[r2SCAN+rVV10] clean bixbyite In2O3(111) surface, Cl atom (in Cl3Zr; bonded to Zr) of reacted ZrCl4 (split into Cl3Zr (on In and O) and Cl (on In)), 0.56 nm⁻² coverage (remark: other products may be lower): bond length Cl-Zr = 2.34 Å, height above the adsorbate-free surface's top heavy atom = 2.8 Å